When the S_P defect in tetragonal AlP (aluminium phosphide) (P4_2/mnm) (1 of 32 replaced) is calculated with HSE06, the calculated largest gap near E_F is 2.401 eV and the calculated HOMO-LUMO energy gap ΔE_HL is 0.000 eV. Experimentally, undoped AlP (F-43m) has a band gap of 2.45 eV (300 K, indirect).